Calculated properties

Ga₄IrCo₃ [I4/mmm, tetragonal] by r2SCAN meta-GGA -> mean interband ε2 from 800 to 2500 nm 23